Crystal & System & Functional & Expectation value of S² (1.4 Å apart) \\
\hline
an isolated pair of neutral N and Cl atoms & lowest electronic state found, spin-unrestricted & scalar-relativistic r²SCAN & 2.01 \\